First-principles data

monoclinic HfO2, S–Ta defect pair (SO–TaHf), charge 0, spin 1/2, on the O site with 3 Hf at a mean 2.08 Å, about C1 symmetry, nucleus: Ta with 6 O at 2.08 to 2.21 Å and 1 S at 2.32 Å, part of the defect and with the most spin by hybrid DFT (HSE06) -> spin-up minus spin-down electron count in the atom's Voronoi cell 0.666 electrons, spin-up minus spin-down s occupation in the atom's PAW sphere 0.085 electrons, integrated p spin density inside the atomic PAW sphere 0.002 electrons, N_d↑ − N_d↓ in the atom's PAW sphere 0.647 electrons